At the r2SCAN meta-GGA level, Hf<sub>3</sub>N<sub>4</sub> (P2<sub>1</sub>/m, no. 11) shows an E<sub>f</sub> of -1.80 eV per atom.

At the r2SCAN+rVV10 level, NaTh<sub>2</sub>Ga<sub>2</sub>Ge<sub>2</sub>N<sub>2</sub> (R-3m, no. 166) shows an E<sub>f</sub> of -0.98 eV per atom.

According to HSEsol, Cu<sub>16</sub>Zn<sub>7</sub>InSn<sub>8</sub>PTe<sub>7</sub>Se<sub>24</sub> (Cm, no. 8) has an E<sub>f</sub> of -0.45 eV per atom.

At the HSE06+D3 level, Cs2LiAgTe2 (P-4m2) shows an E<sub>f</sub> of -1.01 eV per atom.